Simulation summary

When Cu2Sb-type Fe2As (100) (5.5 Å film) is calculated with DFT-PBE, the density of states N(E) averaged over approximately EF ± 0.2 eV is 0.753 states/eV per atom, the spin polarization near the Fermi level is -14.43 % and the maximum local spin moment is 2.539 μB.
We ran DFT (LDA) on fcc Ir (110) in Fm-3m (5.5 Å film) and found that its density of states N(E) averaged over approximately EF ± 0.2 eV is 1.834 states/eV per atom.